Q: What does r2SCAN+U shifted to the HSE06 gap give for MnFe3V2(PO4)6 (P1)?
A: The refractive index at 589 nm (at 32° from c) is 1.81, the refractive index at 589 nm (at 54° from b) is 1.85 and the refractive index at 589 nm (at 16° from a) is 1.90.

Q: What does r2SCAN give for La5Al2Bi (I4/mcm)?
A: The states at Fermi level with spin-orbit coupling is 0.84 per eV per atom.

Q: What does r2SCAN give for Ca2CoNi3As4 (P-4m2)?
A: The electrons per atom (filled shells, As 4p) is 4.0 and the band centre from the Fermi level (filled shells, As 4p) is -4.14 eV.

Q: What does r2SCAN give for BaRuAgP (P4/nmm)?
A: The states at the Fermi level is 0.46 per eV per atom.